Simulation summary

With RPBE ΔSCF on r2SCAN+rVV10 geometries, we obtain for a surface Rh atom (bonded to 9 Rh, and to W of the adsorbate; 0.2 Å above the adsorbate-free surface's top heavy atom) beside the adsorbed product of the step WF5* → WF4* + F* (earlier: WF6 dissociates at its bond to F) on bare Rh(111) (coverage 1.01 per nm²) (remark: its lab check passed, but had no case like this; the product may have lower forms) a binding energy of the Rh 3d5/2 photoemission line (zero at the Fermi level, calibrated using one measured line) of 307.81 eV and a Rh 3d5/2 core-level shift with respect to the substrate line of 0.59 eV.